Calculated properties

* Ga4AsN3 [P-43m]: r²SCAN energy of mixing from GaN and GaAs in the F-43m structure 308.5 meV/atom
* Ga₂AsN [#115]: MACE-MPA-0 (machine-learned potential) energy of mixing from GaN and GaAs in the F-43m structure 296.5 meV/atom
* Ga3AsN2 [I-4m2]: GGA-PBEsol (remark: doubtful: the cell and its end members may not have kept one structure) energy of mixing from GaN and GaAs in the F-43m structure 269.1 meV/atom